compound & symmetry & system & method & remark & result \\
\hline
WN & Pm$\bar{3}$m, No. 221 & interstitial carbon diffusion, on the way C takes a site of N and pushes that atom out, at the highest saddle for diffusion in three dimensions, C next to 1 N & r2SCAN & rough, from a coarse k-mesh & defect relaxation volume 10.2 Å³ \\
initially bare Mo(110), then modified (added N: 4.8 per nm²) & - & recoil ejection of N from the surface, kick along the outward normal to the N atom, which has 3 N-Mo bonds to the surface and is outermost, 0.84 nm² cell at 0 K & r²SCAN molecular dynamics & this method missed its lab check on differences between elements' cohesive energies; from the kinematics of one elastic head-on hit from behind, so not a sputtering threshold & incident He ion energy E$_{i}$ at which T$_{max}$ reaches the recoil threshold 10.7 eV; incident Ne ion energy E$_{i}$ at which T$_{max}$ reaches the recoil threshold 7.66 eV; incident Ar ion energy E$_{i}$ at which T$_{max}$ reaches the recoil threshold 9.64 eV; incident Kr ion energy E$_{i}$ at which T$_{max}$ reaches the recoil threshold 15.1 eV; incident Xe ion energy E$_{i}$ at which T$_{max}$ reaches the recoil threshold 21.3 eV; threshold electron energy for knock-on ejection 45.3 keV \\
GB diffusion of Li in the Σ5 (210)[001] symmetric tilt GB of fcc Rh & - & - & RPBE & the same calculation in r2SCAN missed its lab check & diffusion activation energy along [001], including any defect formation 1.35 eV; diffusion activation energy along [1$\bar{2}$0], including any defect formation 1.75 eV; activation energy difference relative to bulk diffusion, along the easiest direction -1.88 eV; Q$_{gb}$ − Q$_{v}$ + E$_{seg}$ (minimum over directions, E$_{seg}$ < 0 for segregation) -2.12 eV \\
orthorhombic Sb2Se3 & Pnma & Pd on Sb's site, on the 4c site with 5 Se neighbours at a mean 2.84 Å & DD-RSH-CAM & a charge may not be stable & lowest thermodynamically stable charge state -3 e \\
aqueous oxidation of the Si-Si bond of Si(OH)3-SiH2BH3⁻ (a cluster model of boron-doped silicon) by H2O2 & - & 3 further explicit waters, etchant at 1 mol/L, one-step oxidation & r²SCAN-D4/SMD//B3LYP-D4 & this method missed its lab check & Gibbs free energy of the reactant complex relative to the separated reactants at 25 °C 10.8 kJ/mol; relative Gibbs energy of the TS referenced to separated reactants (2 Si-O bonds formed, Si-Si bond broken, O-O bond broken, 3 H transferred, 25 °C) 71.1 kJ/mol; relative Gibbs energy of the post-reaction complex (25 °C, separated reactants as zero) -529.2 kJ/mol \\
Cu(111) (clean surface) & - & C atom (bonded to 2 H, N and C; one of 2 alike) of intact adsorbed SiH3(NEt2), coverage 1.14 per nm² & RPBE ΔSCF on r²SCAN+rVV10 geometries & its lab check passed, but had no case like this & C 1s BE (vs. E$_{F}$, one-point calibration to experiment) 285.68 eV \\
α-cristobalite SiO2(101) with 4.9 single silanols per nm² & - & surface O atom (bonded to H and Si, and to Hf of the adsorbate; level with the adsorbate-free surface's top heavy atom) beside the adsorbed product of the step O-Hf(NEt2)3* + H → O-Hf(NEt2)2* + HNEt2 (earlier: Hf(NEt2)4 binds at O-H and loses NEt2 as HNEt2), coverage 0.61 per nm² & PBEsol ΔSCF on r²SCAN+rVV10 geometries & its lab check passed, but had no case like this; the product may have lower forms & E$_{B}$(O 1s) (adsorbate-free surface E$_{vac}$ = 0, calibrated to one experimental line) 538.73 eV; ΔE$_{B}$(O 1s) relative to the substrate line 0.79 eV \\
W in fcc Ir (at the Σ7 (321)[$\bar{1}$11] STGB) & - & substituting for Ir, 3.62 solute atoms per nm² & r2SCAN & the solute's site lies off the boundary plane & minimum W-Ir distance 2.61 Å; net Bader charge of the W solute atom 1.34 e; grain boundary expansion relative to the clean boundary, measured along the boundary normal 0.02 Å \\